Simulation summary

We ran PBEsol on Fe4NbTi(10-10) surface (space group #164) (8.1 Å thick film) and found that its nearest-neighbor distance averaged over all atoms is 2.416 angstrom, its distance between the top and bottom atomic planes of the slab is 6.785 angstrom and its minimum nearest-neighbour distance is 2.239 angstrom. We ran r2SCAN on Hg2Ca(11-20) surface (space group #191) (9.8 Å thick film) and found that its nearest-neighbor distance averaged over all atoms is 3.011 angstrom, its distance between the top and bottom atomic planes of the slab is 7.857 angstrom and its minimum nearest-neighbour distance is 2.839 angstrom. When the (110) surface of Tl2RuCl2Br4 (space group C2/m) (17.0 Å film) is calculated with r2SCAN, the nearest-neighbor distance averaged over all atoms is 2.621 angstrom, the distance between the top and bottom atomic planes of the slab is 14.73 angstrom and the minimum nearest-neighbour distance is 2.291 angstrom. When ScMg4Se5(100) surface (space group #139) (3.8 Å thick film) is calculated with r2SCAN, the nearest-neighbor distance averaged over all atoms is 2.526 angstrom, the distance between the top and bottom atomic planes of the slab is 2.434 angstrom and the minimum nearest-neighbour distance is 2.512 angstrom. We ran r2SCAN on the (100) surface of PdIn2 (space group Fddd) (8.2 Å film) and found that its nearest-neighbor distance averaged over all atoms is 2.693 angstrom, its distance between the top and bottom atomic planes of the slab is 6.796 angstrom and its minimum nearest-neighbour distance is 2.641 angstrom. We ran PBEsol on Ni2Co3Rh(11-20) surface (space group #156) (5.1 Å thick film) and found that its nearest-neighbor distance averaged over all atoms is 2.381 angstrom, its distance between the top and bottom atomic planes of the slab is 4.034 angstrom and its minimum nearest-neighbour distance is 2.338 angstrom. We ran r2SCAN on the (11-20) surface of InAl2NAs2 (space group P3m1) (3.9 Å film) and found that its nearest-neighbor distance averaged over all atoms is 2.160 angstrom, its distance between the top and bottom atomic planes of the slab is 2.856 angstrom and its minimum nearest-neighbour distance is 1.763 angstrom. We ran r2SCAN on SnCo3Nb2(10-10) surface (space group #194) (4.3 Å thick film) and found that its nearest-neighbor distance averaged over all atoms is 2.444 angstrom, its distance between the top and bottom atomic planes of the slab is 3.299 angstrom and its minimum nearest-neighbour distance is 2.229 angstrom. When the (110) surface of MnFeAl (space group I4mm) (9.4 Å film) is calculated with PBEsol (remark: doubtful), the nearest-neighbor distance averaged over all atoms is 2.334 angstrom, the distance between the top and bottom atomic planes of the slab is 8.016 angstrom and the minimum nearest-neighbour distance is 2.186 angstrom. We ran PBEsol on Pd3Co4(110) surface (space group #71) (10.5 Å thick film) and found that its nearest-neighbor distance averaged over all atoms is 2.460 angstrom, its distance between the top and bottom atomic planes of the slab is 8.704 angstrom and its minimum nearest-neighbour distance is 2.356 angstrom. When RuSbP(110) surface (space group #31) (10.6 Å thick film) is calculated with PBEsol, the nearest-neighbor distance averaged over all atoms is 2.375 angstrom, the distance between the top and bottom atomic planes of the slab is 8.949 angstrom and the minimum nearest-neighbour distance is 2.225 angstrom. When Al5P3As2(100) surface (space group #5) (4.4 Å thick film) is calculated with r2SCAN, the nearest-neighbor distance averaged over all atoms is 2.333 angstrom, the distance between the top and bottom atomic planes of the slab is 3.183 angstrom and the minimum nearest-neighbour distance is 2.275 angstrom. We ran HSE06 on TlLaSeTe(11-20) surface (space group #160) (8.9 Å thick film) and found that its nearest-neighbor distance averaged over all atoms is 3.012 angstrom, its distance between the top and bottom atomic planes of the slab is 7.014 angstrom and its minimum nearest-neighbour distance is 2.842 angstrom. When Ni4Pd(100) surface (space group #12) (7.2 Å thick film) is calculated with PBEsol, the nearest-neighbor distance averaged over all atoms is 2.398 angstrom, the distance between the top and bottom atomic planes of the slab is 6.096 angstrom and the minimum nearest-neighbour distance is 2.340 angstrom. When SnSrS2(010) surface (space group #8) (11.7 Å thick film) is calculated with HSE06, the nearest-neighbor distance averaged over all atoms is 2.689 angstrom, the distance between the top and bottom atomic planes of the slab is 8.979 angstrom and the minimum nearest-neighbour distance is 2.576 angstrom. We ran PBEsol on a thin film exposing the (11-20) face of Bi2AuAs (thickness t ≈ 10 Å (ordered-cell indices), Ni substitution at the outermost Au sites) and found that its nearest-neighbor distance averaged over all atoms is 2.727 angstrom, its z_max − z_min of the atomic positions is 8.232 angstrom and its nearest-neighbour separation between a substitutional atom and the host film is 2.570 angstrom. We ran r2SCAN on PdMgCa(001) surface (space group #62) (12.6 Å thick film) and found that its nearest-neighbor distance averaged over all atoms is 2.788 angstrom, its distance between the top and bottom atomic planes of the slab is 11.37 angstrom and its minimum nearest-neighbour distance is 2.639 angstrom. When Ni5PdFe6(010) surface (space group #65) (15.9 Å thick film) is calculated with PBEsol, the nearest-neighbor distance averaged over all atoms is 2.454 angstrom, the distance between the top and bottom atomic planes of the slab is 14.20 angstrom and the minimum nearest-neighbour distance is 2.396 angstrom. We ran HSE06 on the (010) surface of Sc3NO3 (space group P21/m) (7.8 Å film) and found that its nearest-neighbor distance averaged over all atoms is 2.037 angstrom, its distance between the top and bottom atomic planes of the slab is 7.297 angstrom and its minimum nearest-neighbour distance is 1.951 angstrom. When Ga3Co4Ge(110) surface (space group #123) (10.0 Å thick film) is calculated with PBEsol, the nearest-neighbor distance averaged over all atoms is 2.396 angstrom, the distance between the top and bottom atomic planes of the slab is 8.519 angstrom and the minimum nearest-neighbour distance is 2.304 angstrom. When the (110) surface of chalcopyrite AgInSe2 (space group I-42d) (6.4 Å film) is calculated with r2SCAN, the nearest-neighbor distance averaged over all atoms is 2.558 angstrom, the distance between the top and bottom atomic planes of the slab is 5.038 angstrom and the minimum nearest-neighbour distance is 2.507 angstrom. We ran r2SCAN on AlPt5(10-10) surface (space group #189) (4.1 Å thick film) and found that its nearest-neighbor distance averaged over all atoms is 2.579 angstrom, its distance between the top and bottom atomic planes of the slab is 2.651 angstrom and its minimum nearest-neighbour distance is 2.561 angstrom. When RbGeVCl6(11-20) surface (space group #149) (13.0 Å thick film) is calculated with PBEsol, the nearest-neighbor distance averaged over all atoms is 2.430 angstrom, the distance between the top and bottom atomic planes of the slab is 12.61 angstrom and the minimum nearest-neighbour distance is 2.185 angstrom. When Ga2InP3(100) surface (space group #5) (11.8 Å thick film) is calculated with HSE06, the nearest-neighbor distance averaged over all atoms is 2.379 angstrom, the distance between the top and bottom atomic planes of the slab is 10.27 angstrom and the minimum nearest-neighbour distance is 2.310 angstrom.